According to HSE06 hybrid DFT, CaSmAlO<sub>4</sub> (I4mm, #107) (remark: 4f levels left out) has a theoretical least direct gap of 5.39 eV.
At the DFT (PBE) level, CaPd<sub>3</sub>O<sub>4</sub> (Pm-3n, #223) shows a density of 7.14 g/cm³, an energy above competing phases of -92 meV/atom, a cohesive energy of 4.36 eV/atom and a states at Fermi level of 0.15 per eV per atom.
According to DD-r2SCANH with spin-orbit coupling, ZnSO<sub>4</sub> (I-4, #82) has an excess of the least direct gap over the band gap by DD-r2SCANH of 0.53 eV.
At the r2SCAN meta-GGA level, pyrochlore Nd<sub>2</sub>Zr<sub>2</sub>O<sub>7</sub> (remark: 4f moments left out) shows a net magnetic moment of 0.00 μB per atom.
At the DFT (PBE) level, ZrIr (Cmcm, #63) shows a net magnetic moment of 0.00 μB per atom.
According to r2SCAN meta-GGA, ScTiRu2 (Fm-3m) has a density of 8.03 g/cm³, an energy above competing phases of 23 meV/atom, a cohesive energy of 6.03 eV/atom and a states at Fermi level of 0.50 per eV per atom.
At the r2SCAN+rVV10 level, TaO2I (Cmcm) shows a shear modulus of 41 GPa and a Young's modulus of 102 GPa.
According to r2SCAN+rVV10, LiRuF<sub>6</sub> (R-3, #148) has a theoretical band gap of 1.97 eV.